* rhombohedral Ba2SrCu3As3 in No. 155, R32 ordering, 42% unlike pairs: r2SCAN meta-GGA ρ_calc 5.936 g/cc, mean nearest-neighbour (NN) spacing 2.746 Å, lattice parameter a 7.412 Å, lattice constant c 27.43 Å
* monoclinic AgSi2Sb2As in No. 9: r2SCAN meta-GGA ρ_calc 5.086 g/cc, mean nearest-neighbour (NN) spacing 2.499 Å, lattice parameter a 7.238 Å, lattice constant b 12.72 Å, lattice constant c 7.170 Å, ∠(a, c) of the conventional cell 107.3 °
* tetragonal ScPt2Cd in No. 123: DFT (PBEsol) ρ_calc 13.39 g/cc, mean nearest-neighbour (NN) spacing 2.811 Å, lattice parameter a 3.402 Å, lattice constant c 5.864 Å, Cd-site bond length averaged over the 10 nearest neighbours 2.850 Å
* triclinic LiCdInTe2Se in No. 1, P1 ordering, 56% unlike pairs: HSE06 hybrid DFT ρ_calc 5.004 g/cc, mean nearest-neighbour (NN) spacing 2.650 Å, lattice parameter a 7.733 Å, lattice constant b 7.732 Å, lattice constant c 7.737 Å
* FeIn2 in Fddd: DFT (PBEsol) (remark: not the ground state) ρ_calc 8.637 g/cc, mean nearest-neighbour (NN) spacing 2.730 Å, lattice parameter a 5.349 Å, lattice constant b 8.898 Å, lattice constant c 9.226 Å, In-site bond length averaged over the 10 nearest neighbours 2.939 Å
* triclinic Pb5SiO8 in No. 2: r2SCAN+rVV10 ρ_calc 9.179 g/cc, mean nearest-neighbour (NN) spacing 1.991 Å, lattice parameter a 5.162 Å, lattice constant b 5.356 Å, lattice constant c 8.016 Å, Si-site bond length averaged over the 6 nearest neighbours 1.811 Å
* cubic Ne in No. 229, under an applied pressure of 1.5 GPa: HSE06+D3 ρ_calc 2.131 g/cc; vs measured: Ne (fcc, Fm-3m) at ambient pressure: density = 1.51 g/cm³ (4 K)
* tetragonal Ag4Ni5 in No. 139: r2SCAN meta-GGA ρ_calc 9.855 g/cc, mean nearest-neighbour (NN) spacing 2.559 Å, lattice parameter a 2.868 Å, lattice constant c 29.70 Å, average first-shell bond length around the Ni site 2.601 Å
* triclinic Au2CuSbO4 in No. 1: DFT (PBEsol) ρ_calc 9.098 g/cc, mean nearest-neighbour (NN) spacing 1.966 Å, lattice parameter a 4.495 Å, lattice constant b 5.643 Å, Sb-site bond length averaged over the 4 nearest neighbours 1.982 Å
* hexagonal RbPbBi in No. 186: r2SCAN meta-GGA ρ_calc 6.502 g/cc, mean nearest-neighbour (NN) spacing 3.290 Å, lattice parameter a 4.710 Å, lattice constant c 13.34 Å, Pb-site bond length averaged over the 3 nearest neighbours 3.091 Å
* Hf3Sb2 in R-3m: r2SCAN meta-GGA ρ_calc 10.74 g/cc, mean nearest-neighbour (NN) spacing 2.957 Å, lattice parameter a 6.199 Å, lattice constant c 21.71 Å, Hf-site bond length averaged over the 11 nearest neighbours 3.077 Å
* rhombohedral Sn5S6 in No. 166: r2SCAN+rVV10 ρ_calc 4.990 g/cc, mean nearest-neighbour (NN) spacing 2.709 Å, lattice parameter a 3.954 Å, lattice constant c 57.94 Å, average first-shell bond length around the S site 2.831 Å
* tetragonal TiV5Cr2 in No. 139: r2SCAN meta-GGA ρ_calc 6.449 g/cc, mean nearest-neighbour (NN) spacing 2.571 Å, lattice parameter a 5.934 Å, lattice constant c 5.945 Å, Cr-site bond length averaged over the 8 nearest neighbours 2.571 Å
* tetragonal Ru3Co3Ni in No. 107: DFT (PBEsol) ρ_calc 10.95 g/cc, mean nearest-neighbour (NN) spacing 2.487 Å, lattice parameter a 2.579 Å, lattice constant c 24.56 Å, average first-shell bond length around the Ru site 2.683 Å
* HfTi7N8O4 in Imm2: HSE06 hybrid DFT ρ_calc 3.998 g/cc, mean nearest-neighbour (NN) spacing 1.881 Å, lattice parameter a 5.342 Å, lattice constant b 10.68 Å, lattice constant c 10.04 Å, Ti-site bond length averaged over the 5 nearest neighbours 1.961 Å
* tetragonal NaLaHf2O6 in No. 123: r2SCAN meta-GGA ρ_calc 7.553 g/cc, mean nearest-neighbour (NN) spacing 2.192 Å, lattice parameter a 4.052 Å, lattice constant c 8.233 Å, Hf-site bond length averaged over the 6 nearest neighbours 2.049 Å